Calculated properties

GGA-PBEsol predicts that a slab model of the (110) surface of BeSnP₂ (approximately 10 Å thick, indexed in the unit cell of the ordered structure) has a unit-cell parameter a of 7.598 Å, a lattice parameter b of 10.82 Å, a mean distance to the closest neighbouring atom of 2.232 Å and a thickness between the outermost atoms of 8.139 Å.
r2SCAN meta-GGA gives substitutional calcium on the yttrium site (site 1 of 3) in LaY₃O₆ [P3m1, #156] (1 in every 12 substituted) a unit-cell parameter a of 3.745 Å, a length of lattice vector c of 11.79 Å, a mean distance between the dopant and its 4 nearest neighbours of 2.314 Å and a lattice volume change on a per-atom basis of 0.448 %.
GGA-PBE predicts that CuInAl [F4̄3m, #216] has a unit-cell parameter a of 6.096 Å, a D_calc of 6.022 g cm⁻³, a mean distance to the closest neighbouring atom of 2.639 Å and a minimum distance between any two atoms of 2.639 Å.
GGA-PBEsol predicts that Ga₂AlP₃ [Imm2, #44] has a unit-cell parameter a of 3.854 Å, a lattice parameter b of 11.56 Å, a length of lattice vector c of 5.446 Å, a D_calc of 3.550 g cm⁻³, a mean distance to the closest neighbouring atom of 2.357 Å and a minimum distance between any two atoms of 2.355 Å.
GGA-PBEsol gives substitutional nickel on the platinum site (site 2 of 3) in Pt₃PdSi₄ [Pm, #6] (1 in every 12 substituted) a unit-cell parameter a of 5.542 Å, a lattice parameter b of 3.558 Å, a length of lattice vector c of 5.936 Å, a mean distance between the dopant and its 10 nearest neighbours of 2.588 Å and a lattice volume change on a per-atom basis of -1.149 %.
GGA-PBE predicts that substitutional nitrogen on the oxygen site in Ag₂PbO₂ [C2/c, #15] (with 25% nitrogen) has a unit-cell parameter a of 8.804 Å, a length of lattice vector c of 6.205 Å, a mean distance between the dopant and its 4 nearest neighbours of 2.202 Å and a lattice volume change on a per-atom basis of 0.503 %.
PBE+D3(BJ) gives NbWMo₂S₈ [Pmm2, #25] a unit-cell parameter a of 3.187 Å, a lattice parameter b of 11.94 Å and a length of lattice vector c of 5.530 Å.
GGA-PBEsol gives Nb₃MoCrN₅ [P3m1, #156] a unit-cell parameter a of 2.883 Å and a length of lattice vector c of 13.88 Å.
GGA-PBEsol predicts that NiCoO₂ [R3̄m, #166] has a unit-cell parameter a of 2.780 Å, a length of lattice vector c of 16.69 Å, a D_calc of 6.671 g cm⁻³, a mean distance to the closest neighbouring atom of 1.820 Å and a minimum distance between any two atoms of 1.800 Å.
GGA-PBE gives substitutional tantalum on the molybdenum site in WMoO₆ [P4mm, #99] (1 in every 4 substituted) a unit-cell parameter a of 5.346 Å, a length of lattice vector c of 4.055 Å, a mean distance between the dopant and its 5 nearest neighbours of 1.936 Å and a lattice volume change on a per-atom basis of 0.545 %.
GGA-PBEsol gives substitutional zirconium on the titanium site (next to 6 N) in Ti₂CN [Pmmm, #47] (with 8.33% zirconium) a unit-cell parameter a of 3.033 Å, a lattice parameter b of 4.276 Å, a length of lattice vector c of 9.090 Å, a mean distance between the dopant and its 6 nearest neighbours of 2.188 Å and a lattice volume change on a per-atom basis of 2.455 %.
GGA-PBEsol gives Ta₂Nb₃CN₄ [I4/mmm, #139] a unit-cell parameter a of 3.098 Å, a length of lattice vector c of 22.15 Å, a D_calc of 11.07 g cm⁻³, a mean distance to the closest neighbouring atom of 2.166 Å and a minimum distance between any two atoms of 2.093 Å.